PBEsol run on NiVSi4 in R-3m finished: V/N = 14 Å3/atom
PBE run on Al2GaAs3 in P3m1 finished: V/N = 24 Å3/atom
PBE+D3(BJ) run on HfSiS in P4/nmm, fixed HfSiSe cell finished: average nearest-neighbor distance = 2.638 angstrom, average distance from the S site to its 4 nearest neighbors = 2.692 angstrom
MACE-MPA-0+D3(BJ) (machine-learned potential) run on Al3GaN4 in Cm, -2.25% equibiaxial strain in (001) finished: V/N = 10 Å3/atom